RPBE at r2SCAN's lattice run on InGaZnO4 in P2/m, no. 10, vacancy–H complex (V_In–H_i), Ga and Zn ordered in rows, charge -2, Cs symmetry, local vibrational mode: the highest of 3, mainly a stretch of O-H finished: harmonic wavenumber = 3522 cm-1
transition-state theory on ωB97M-V//r2SCAN+rVV10 run on methylated amorphous SiO2 (a model of SiOCH), with 2.8 Si-CH3 and 1.4 OH per nm², 1-octanethiol adsorbed, 2.90 nm² cell (remark: not checked against measurements; one patch of a glass that a learned potential made; the slab may have a lower form) finished: Arrhenius activation energy of molecular desorption (250 °C) = 0.80 eV, log10 of the rate constant of molecular desorption in s⁻¹ (150 °C) = 9.1, log10 of the rate constant of molecular desorption in s⁻¹ (250 °C) = 11.0, log10 of the rate constant of molecular desorption in s⁻¹ (350 °C) = 12.2, log10 of the rate constant of molecular desorption in s⁻¹ (450 °C) = 13.1
LAK on r2SCAN geometries run on 4H-SiC (P63mc) at a substitutional Te doping level of 3.8×10²⁰/cm³ (0.781% of Si lattice sites), neutral dopants periodically arranged on hexagonal sites (4 C neighbors, symmetry 3m), undoped lattice constants from r2SCAN, SOC omitted (remark: not checked against measurements; another form is close in energy, and other methods may prefer it) finished: shift of the valence band edge on doping (aligned at the host's cores) = -0.014 eV, spectral weight kept by the valence band edge = 99 %, share of the valence band edge on Te = 0.2 %, shift of the conduction band edge on doping (aligned at the host's cores) = -0.006 eV, spectral weight kept by the conduction band edge = 91 %, share of the conduction band edge on Te = 1.9 %
PBEsol ΔSCF on r2SCAN+rVV10 geometries run on clean Ru(0001), C atom (bonded to 3 H and C; one of 3 alike) of intact adsorbed GaEt3, 0.99 nm⁻² coverage (remark: not checked against measurements; at best metastable, as a reacted form is lower) finished: core-level C 1s binding-energy shift (relative to C bonded to 3 H and C in gaseous GaEt3, after adding the adsorbate-free surface's work function) = -0.80 eV
PBEsol (partly with r2SCAN force constants) + T-matrix and Boltzmann transport run on zinc blende Ge0.5Si0.5, Ge-site Re, modeled as ordered, q = -1 defects at 1E20/cm³, no phonon scattering by electrons or holes (remark: the same calculation in r2SCAN missed its lab check on dopants that give free carriers; the real, disordered material conducts heat much less well) finished: mean phonon-defect scattering rate from the mass change alone (0.5 THz) = 0.032 ns⁻¹, mean phonon-defect scattering rate from the mass change alone (1 THz) = 0.71 ns⁻¹, mean phonon-defect scattering rate from the mass change alone (1.5 THz) = 8.1 ns⁻¹, mean phonon-defect scattering rate from the mass change alone (2 THz) = 120 ns⁻¹, mean phonon-defect scattering rate from the mass change alone (3 THz) = 32 ns⁻¹, mean phonon-defect scattering rate from the mass change alone (4 THz) = 32 ns⁻¹
HSE06 on r2SCAN geometries (VASP) run on SiC in P63mc, no. 186, Hf substituting for Si at the (0001) stacking fault, (4,1) in Zhdanov notation,, 4H polytype, Zhdanov notation read towards the Si face, charge state 0 (remark: not checked against measurements) finished: segregation energy (on the site nearest the fault plane, negative if bound, from the bulk's cubic site) = 0.204 eV, segregation energy (on the lowest site near the fault, negative if bound, from the bulk's cubic site) = 0.010 eV
ωB97M-V//ωB97X-D3(BJ) run on the gas-phase dissociation HONO⁺ → NO2⁺ + H, parent molecule: nitrous acid (remark: not checked against measurements) finished: dissociation energy at 0 K = 2.18 eV
r2SCAN meta-GGA run on wurtzite AlN containing 8.33 at.% gadolinium relative to total cations, single-domain (0001) epitaxial film, +2% biaxial strain, alloy modeled by one Al44Gd4N48 SQS (remark: not checked against measurements) finished: piezoelectric constant e33 = 1.97 C/m², piezoelectric constant e31 = -0.50 C/m², piezoelectric constant e15 = -0.19 C/m², piezoelectric constant e31,f of a clamped film = -1.23 C/m²
CCSD(T)//ωB97X-D3(BJ) run on gaseous RhOBr, name: bromooxorhodium (remark: not checked against measurements) finished: vertical ionization energy = 9.84 eV, adiabatic electron affinity = 2.96 eV, anion vertical detachment energy = 3.22 eV
harmonic transition-state theory on RPBE//rev-vdW-DF2 run on the reaction NH3* → NH2* + H* on Ir(111) precovered with 1.9 (MeCp) per nm², 1.61 nm² cell finished: log10 of the forward rate constant in s⁻¹ (200 °C) = 3.2, log10 of the forward rate constant in s⁻¹ (300 °C) = 4.8, log10 of the forward rate constant in s⁻¹ (400 °C) = 6.0, log10 of the backward rate constant in s⁻¹ (300 °C, per site at unit coverages) = 7.5
r2SCAN+rVV10 run on VN/o-HfO2/VN stack in short circuit ((001)-oriented Pca2_1 film, V-terminated (111) electrodes), 8 cation planes thick, rock-salt VN strained to fit the film, abrupt single-domain model, polarization counted from cubic fluorite, at the interface that the polarization points toward (remark: not checked against measurements) finished: distance from the film's outermost cations to the electrode's first plane = 2.48 Å, buckling of the electrode's first plane = 0.30 Å, Bader charge of the nearer half of the electrode = 1.63 e/nm², mean Bader charge of the film's outermost O = -1.32 e, greatest height of the film's O beyond its outermost cations = 0.97 Å
RPBE ΔSCF on r2SCAN+rVV10 geometries run on bare C54-phase TiSi2(001), Si atom (in H7NSi3; bonded to 2 H and N, and to Ti of the surface) of reacted trisilylamine (split into H8NSi3 (on Si and Ti) and H (on Si and Ti)), 0.64 nm⁻² coverage (remark: its lab check passed, but had no case like this; the thin slab distorts; the surface is metastable, as it has a lower form; other products may be lower) finished: core-level Si 2p3/2 binding energy (from the Fermi level, calibrated to one measured line) = 99.93 eV, core-level Si 2p3/2 binding-energy shift (relative to the substrate's own line) = 0.86 eV
DFT (PBEsol) run on Sr-site-substituted SrTiO3 in the perovskite structure (3 Ba per 4 f.u.), lowest arrangement found, (001) film clamped to the lattice of SrMoO3, space group Pm, pseudocubic axes a ≤ b, single domain at 0 K and fixed strain (remark: the same calculation in r2SCAN+rVV10 missed its lab check; for one orientation of the dopants; the cell is polar, so this may be a frozen ferroelectric's response; r2SCAN+rVV10 missed a lab check of how strain shifts anatase's soft mode; omits the quantum motion that keeps real SrTiO3 non-polar) finished: polarization induced by 1 MV/cm (normal to the film, in the softer sense) = 6.14 μC/cm², energy density stored at 1 MV/cm (normal to the film, in the softer sense) = 3.36 J/cm³
optB88-vdW//rev-vdW-DF2 run on an adlayer of CN on Co/Si-terminated CoSi2(110), 1.21 nm² cell (remark: not checked against measurements) finished: mean formation energy per adsorbate (0.8 per nm², against CH4(g), NH3(g) and H2(g)) = 2.33 eV, mean formation energy per adsorbate (3.3 per nm², against CH4(g), NH3(g) and H2(g)) = 2.41 eV, mean formation energy per adsorbate (4.9 per nm², against CH4(g), NH3(g) and H2(g)) = 2.40 eV, mean formation energy per adsorbate (6.6 per nm², against CH4(g), NH3(g) and H2(g)) = 2.47 eV, mean formation energy per adsorbate (8.2 per nm², against CH4(g), NH3(g) and H2(g)) = 2.58 eV, mean formation energy per adsorbate (9.9 per nm², against CH4(g), NH3(g) and H2(g)) = 2.71 eV
harmonic transition-state theory on rev-vdW-DF2 run on reaction Mo(PhEt)2* + O* → Mo(PhEt)* + cyclo[C(CH2CH3)(O)CHCHCHCHCH]* on Mo(110) precovered with 4.6 O per nm², 1.75 nm² cell, PhEt: ethylbenzene (remark: this method missed its lab check on clean surfaces' barriers; only an estimate, as no saddle converged; may be too fast, as any rise to the separated fragments isn't counted) finished: log10 of the forward rate constant in s⁻¹ (200 °C, per site at unit coverages) = -0.7, log10 of the forward rate constant in s⁻¹ (300 °C, per site at unit coverages) = 1.6, log10 of the forward rate constant in s⁻¹ (400 °C, per site at unit coverages) = 3.3
r2SCAN+rVV10 run on freestanding Hf0.5Zr0.5O2 membrane with (-111) faces and 8 cation layers, derived from the monoclinic P21/c polymorph, Hf/Zr/Hf/Zr plane sequence, 4 O replaced per side per 44 Å² cell, with 2 F for every O removed (remark: not checked against measurements) finished: mean bond length in cation layer 1 (counted from the face with the higher vacuum level) = 2.105 Å, mean bond length in cation layer 2 (counted from the face with the higher vacuum level) = 2.127 Å, mean bond length in cation layer 3 (counted from the face with the higher vacuum level) = 2.133 Å, mean bond length in cation layer 4 (counted from the face with the higher vacuum level) = 2.134 Å, mean bond length in cation layer 5 (counted from the face with the higher vacuum level) = 2.134 Å, mean bond length in cation layer 6 (counted from the face with the higher vacuum level) = 2.133 Å
r2SCAN+rVV10 run on amorphous Al2O3 with 7.2 OH per nm², reaction Mo(PhEt)2 → Mo(PhEt)* + PhEt (Mo(PhEt)2 = bis(ethylbenzene)molybdenum), 2.22 nm² cell (remark: one patch of a glass that a learned potential made; other bonds change too; the slab has a lower form) finished: length of the new Mo-O bond in the product = 2.33 Å
r2SCAN ΔSCF on r2SCAN+rVV10 geometries run on monoclinic HfO2(-111) hydroxylated to 2.3 bridged and 2.3 terminal OH groups/nm², F atom (bonded to W; F-W 1.86 Å) of intact adsorbed WF6, 0.76 nm⁻² coverage (remark: its lab check passed, but had no case like this) finished: core-level F 1s binding energy (from the vacuum level of the adsorbate-free surface, calibrated to one measured line) = 689.98 eV
ωB97M-V/SMD//B3LYP-D4 run on H3PO4-aided reaction of liquid water with Si(SiH3)3-F (a cluster model of silicon after a halogen etch) that breaks the Si-F bond, 3 additional explicit water molecules, 1 M etchant, direct pathway without adduct formation (remark: this method missed its lab check) finished: Gibbs energy of the reactant complex relative to the separated reactants (25 °C) = 16.8 kJ/mol, Gibbs energy of the transition state relative to the separated reactants (Si-O forms, Si-F breaks and 4 H transfers, 25 °C) = 73.5 kJ/mol, Gibbs energy of the product complex relative to the separated reactants (25 °C) = 29.2 kJ/mol
ωB97X-D3(BJ) run on intermediate in the gas-phase exchange of ligands between Nb(CH3)3Cl2 and AlH3 to give NbH(CH3)3Cl and AlH2Cl, spin singlet, original and newly formed bonds coexisting finished: entropy at 298 K and 1 bar relative to the separated reactants = -159.3 J/(mol K), Nb-Al distance (additional bond between the two reactants) = 3.10 Å, Nb-Al Mayer bond order (additional bond between the two reactants) = 0.24, total Hirshfeld charge on the first reactant's atoms = 0.10 e
a collision-limit estimate on r2SCAN-D4//PBE0-D3(BJ) run on gas-phase reaction Co(MeCp)(C2H4)2 → Co(MeCp)(C2H4) + C2H4 (remark: not checked against measurements) finished: log10 of an upper bound on the high-pressure rate constant in s⁻¹ (200 °C) = 8.5, log10 of an upper bound on the high-pressure rate constant in s⁻¹ (300 °C) = 10.5, log10 of an upper bound on the high-pressure rate constant in s⁻¹ (400 °C) = 11.9
r2SCAN meta-GGA run on amorphous InGaZnO_x (In/Ga/Zn molar ratio 3/1/2), O atom (bonded to 1 In and 4 Zn; 2.91 Å from the defect) at an O vacancy holding two H (charge +2; as one H on metal and a hydroxyl; the missing O was bonded to 2 In, 1 Ga and 1 Zn; nearest metals In at 2.0 Å, In at 2.2 Å, Ga at 2.2 Å, Zn at 2.9 Å and Ga at 3.4 Å) (remark: not checked against measurements; a learned potential made the glass; without the cell's charged background, about 0.2 eV higher per unit of positive charge; with the core hole its sign may differ) finished: initial-state O 1s binding-energy shift (relative to its element's mean in the defect-free film) = -0.01 eV, initial-state O 1s binding-energy shift (relative to the same atom without the defect) = 0.07 eV
rev-vdW-DF2 run on Al(Me-amd)Cl2 adsorbed on Al-terminated RuAl(100), Me-amd: N,N'-dimethylacetamidinate finished: zero-point energy change on adsorption = 0.03 eV, net Bader charge on the adsorbate = -0.54 e, work function change on adsorption (one adsorbate per 1.07 nm²) = -0.47 eV, highest harmonic wavenumber of the adsorbate = 3066 cm-1
r2SCAN-D4//ωB97X-D3(BJ) run on neutral loss of NH2 on electron ionization of gaseous SiF(NH2) (products: SiF⁺ + NH2 + 2 e⁻) (remark: not checked against measurements) finished: thermochemical threshold energy at 0 K = 12.03 eV